First-principles data

formula  space group  functional  result
CaAu2Ge2  I4/mmm  DFT (r2SCAN)  unscreened plasma energy of free electrons 5.85 eV; least unscreened plasma energy over polarisations 5.22 eV; lowest plasmon 13.81 eV; sunlight absorbed by an opaque piece 43 %; daylight through a 10 nm film 33 %; width of hyperbolic range 0.00 eV
Al3AuRhNiZr3  P-6, hexagonal  DFT (r2SCAN)  unscreened plasma energy of free electrons 2.94 eV; least unscreened plasma energy over polarisations 0.75 eV; lowest plasmon 15.95 eV; sunlight absorbed by an opaque piece 43 %; daylight through a 10 nm film 19 %; width of hyperbolic range 0.24 eV
CoFeMnSb  F-43m, cubic  DFT (r2SCAN)  unscreened plasma energy of free electrons 4.01 eV; lowest plasmon 20.19 eV; sunlight absorbed by an opaque piece 51 %; daylight through a 10 nm film 20 %; mean interband ε2 from 800 to 2500 nm 15
SnAu2Ca8  C2/m, monoclinic  DFT (r2SCAN)  unscreened plasma energy of free electrons 2.14 eV; least unscreened plasma energy over polarisations 1.90 eV; lowest plasmon 10.37 eV; plasmonic quality −ε1/ε2 at 633 nm 0.57; sunlight absorbed by an opaque piece 41 %; daylight through a 10 nm film 42 %
ScGe2  I41/amd  DFT (r2SCAN)  unscreened plasma energy of free electrons 5.08 eV; least unscreened plasma energy over polarisations 2.98 eV; lowest plasmon 17.18 eV; plasmonic quality −ε1/ε2 at 633 nm 0.23; sunlight absorbed by an opaque piece 37 %; daylight through a 10 nm film 24 %
Ga8Ir3Ho3  Immm, orthorhombic  DFT (r2SCAN)  unscreened plasma energy of free electrons 2.99 eV; least unscreened plasma energy over polarisations 2.23 eV; lowest plasmon 14.64 eV; sunlight absorbed by an opaque piece 46 %; daylight through a 10 nm film 23 %; width of hyperbolic range 0.00 eV
ZnAgCa2  P21/m, monoclinic  DFT (r2SCAN)  unscreened plasma energy of free electrons 4.70 eV; least unscreened plasma energy over polarisations 3.82 eV; lowest plasmon 4.02 eV; width of clear window above plasmon 0.00 eV; plasmonic quality −ε1/ε2 at 633 nm 1.2; sunlight absorbed by an opaque piece 25 %
CoTa6As2  P-62m, hexagonal  DFT (r2SCAN)  unscreened plasma energy of free electrons 3.34 eV; least unscreened plasma energy over polarisations 3.10 eV; lowest plasmon 21.51 eV; sunlight absorbed by an opaque piece 41 %; daylight through a 10 nm film 20 %; width of hyperbolic range 0.00 eV
In3Zn4AgLa2  P-4m2, tetragonal  DFT (r2SCAN)  unscreened plasma energy of free electrons 4.43 eV; least unscreened plasma energy over polarisations 4.11 eV; lowest plasmon 11.89 eV; plasmonic quality −ε1/ε2 at 633 nm 0.12; sunlight absorbed by an opaque piece 41 %; daylight through a 10 nm film 25 %
Zr4Hf4Sc  I4/mmm, tetragonal  DFT (r2SCAN)  unscreened plasma energy of free electrons 3.99 eV; least unscreened plasma energy over polarisations 3.84 eV; lowest plasmon 8.07 eV; plasmonic quality −ε1/ε2 at 633 nm 0.34; sunlight absorbed by an opaque piece 38 %; daylight through a 10 nm film 29 %
TiNi9As2  P4/mmm  DFT (r2SCAN)  unscreened plasma energy of free electrons 2.63 eV; least unscreened plasma energy over polarisations 1.81 eV; lowest plasmon 17.62 eV; plasmonic quality −ε1/ε2 at 633 nm 0.30; sunlight absorbed by an opaque piece 38 %; daylight through a 10 nm film 19 %
Sn4Ga2Ca3  C2/m, monoclinic  DFT (r2SCAN)  unscreened plasma energy of free electrons 3.18 eV; least unscreened plasma energy over polarisations 2.33 eV; lowest plasmon 12.79 eV; sunlight absorbed by an opaque piece 50 %; daylight through a 10 nm film 20 %; width of hyperbolic range 0.00 eV
TaMo2Si6  C222  DFT (r2SCAN)  unscreened plasma energy of free electrons 2.65 eV; least unscreened plasma energy over polarisations 2.00 eV; lowest plasmon 21.60 eV; sunlight absorbed by an opaque piece 51 %; daylight through a 10 nm film 17 %; width of hyperbolic range 0.00 eV
BaScZn2  P4/mmm  DFT (r2SCAN)  unscreened plasma energy of free electrons 4.22 eV; least unscreened plasma energy over polarisations 3.33 eV; lowest plasmon 10.35 eV; plasmonic quality −ε1/ε2 at 633 nm 0.15; sunlight absorbed by an opaque piece 43 %; daylight through a 10 nm film 27 %
AlAuPr  Pnma, orthorhombic  DFT (r2SCAN)  unscreened plasma energy of free electrons 3.17 eV; least unscreened plasma energy over polarisations 2.76 eV; lowest plasmon 12.93 eV; plasmonic quality −ε1/ε2 at 633 nm 0.19; sunlight absorbed by an opaque piece 43 %; daylight through a 10 nm film 33 %
SnTaTi  I4/mmm, tetragonal  DFT (r2SCAN)  unscreened plasma energy of free electrons 3.08 eV; lowest plasmon 18.10 eV; sunlight absorbed by an opaque piece 45 %; daylight through a 10 nm film 28 %; width of hyperbolic range 0.00 eV; mean interband ε2 from 800 to 2500 nm 41
Sn3ZnIr2Ca2  Cm, monoclinic  DFT (r2SCAN)  unscreened plasma energy of free electrons 4.11 eV; least unscreened plasma energy over polarisations 3.15 eV; lowest plasmon 13.87 eV; plasmonic quality −ε1/ε2 at 633 nm 0.02; sunlight absorbed by an opaque piece 45 %; daylight through a 10 nm film 34 %
RhNi2Ca2  Immm, orthorhombic  DFT (r2SCAN)  unscreened plasma energy of free electrons 3.51 eV; least unscreened plasma energy over polarisations 1.61 eV; lowest plasmon 8.72 eV; sunlight absorbed by an opaque piece 44 %; daylight through a 10 nm film 26 %; width of hyperbolic range 0.19 eV
Ir5ZrSc4  P4/mmm, tetragonal  DFT (r2SCAN)  unscreened plasma energy of free electrons 5.01 eV; least unscreened plasma energy over polarisations 3.63 eV; lowest plasmon 11.87 eV; plasmonic quality −ε1/ε2 at 633 nm 0.42; sunlight absorbed by an opaque piece 39 %; daylight through a 10 nm film 34 %
VScB3  Cmcm, orthorhombic  DFT (r2SCAN)  unscreened plasma energy of free electrons 4.08 eV; least unscreened plasma energy over polarisations 3.13 eV; lowest plasmon 21.40 eV; sunlight absorbed by an opaque piece 48 %; daylight through a 10 nm film 26 %; width of hyperbolic range 0.00 eV
Sn8InBa3  P3m1, trigonal  DFT (r2SCAN)  unscreened plasma energy of free electrons 2.39 eV; least unscreened plasma energy over polarisations 2.29 eV; lowest plasmon 11.36 eV; plasmonic quality −ε1/ε2 at 633 nm 0.53; sunlight absorbed by an opaque piece 30 %; daylight through a 10 nm film 18 %
Ga2In2Au4Sr3  P-3m1, trigonal  DFT (r2SCAN)  unscreened plasma energy of free electrons 4.73 eV; least unscreened plasma energy over polarisations 3.89 eV; lowest plasmon 10.35 eV; plasmonic quality −ε1/ε2 at 633 nm 0.61; sunlight absorbed by an opaque piece 37 %; daylight through a 10 nm film 34 %
AlCu2Mg  Fm-3m, cubic  DFT (r2SCAN)  unscreened plasma energy of free electrons 7.78 eV; lowest plasmon 14.93 eV; sunlight absorbed by an opaque piece 29 %; daylight through a 10 nm film 11 %; mean interband ε2 from 800 to 2500 nm 10
Ga2ZnRhSc4  R-3m, rhombohedral  DFT (r2SCAN)  unscreened plasma energy of free electrons 3.59 eV; least unscreened plasma energy over polarisations 3.51 eV; lowest plasmon 13.57 eV; sunlight absorbed by an opaque piece 47 %; daylight through a 10 nm film 30 %; width of hyperbolic range 0.00 eV
ZrNi2Si2  I4/mmm  DFT (r2SCAN)  unscreened plasma energy of free electrons 5.33 eV; least unscreened plasma energy over polarisations 4.67 eV; lowest plasmon 18.60 eV; sunlight absorbed by an opaque piece 46 %; daylight through a 10 nm film 33 %; width of hyperbolic range 0.00 eV
TaTl2Na3Se6  C2/m, monoclinic  r²SCAN+rVV10  unscreened plasma energy of free electrons 1.96 eV; least unscreened plasma energy over polarisations 0.30 eV; lowest plasmon 14.20 eV; sunlight absorbed by an opaque piece 62 %; daylight through a 10 nm film 61 %; width of hyperbolic range 0.55 eV
ordered In0.6Ga0.4  P4/mbm, tetragonal  DFT (r2SCAN)  unscreened plasma energy of free electrons 7.91 eV; least unscreened plasma energy over polarisations 7.46 eV; lowest plasmon 11.87 eV; plasmonic quality −ε1/ε2 at 633 nm 2.2; sunlight absorbed by an opaque piece 11 %; daylight through a 10 nm film 13 %
MgNiRhAl  F-43m  DFT (r2SCAN)  unscreened plasma energy of free electrons 5.38 eV; lowest plasmon 17.02 eV; plasmonic quality −ε1/ε2 at 633 nm 0.31; sunlight absorbed by an opaque piece 40 %; daylight through a 10 nm film 33 %; mean interband ε2 from 800 to 2500 nm 24
LaMgZn2  Fm-3m  DFT (r2SCAN)  unscreened plasma energy of free electrons 5.06 eV; lowest plasmon 12.37 eV; interband onset 0.44 eV; plasmonic quality −ε1/ε2 at 633 nm 0.54; sunlight absorbed by an opaque piece 39 %; daylight through a 10 nm film 26 %
AlCuPdHf  F-43m, cubic  DFT (r2SCAN)  unscreened plasma energy of free electrons 4.25 eV; lowest plasmon 15.47 eV; interband onset 0.42 eV; plasmonic quality −ε1/ε2 at 633 nm 0.35; sunlight absorbed by an opaque piece 48 %; daylight through a 10 nm film 39 %
Ga2Zn2Pt2Sc  R-3m, rhombohedral  DFT (r2SCAN)  unscreened plasma energy of free electrons 5.52 eV; least unscreened plasma energy over polarisations 3.46 eV; lowest plasmon 14.22 eV; plasmonic quality −ε1/ε2 at 633 nm 0.03; sunlight absorbed by an opaque piece 38 %; daylight through a 10 nm film 26 %
RuMg2Si  P63/mmc, hexagonal  DFT (r2SCAN)  unscreened plasma energy of free electrons 5.32 eV; least unscreened plasma energy over polarisations 3.07 eV; lowest plasmon 3.64 eV; width of clear window above plasmon 0.00 eV; plasmonic quality −ε1/ε2 at 633 nm 0.39; sunlight absorbed by an opaque piece 46 %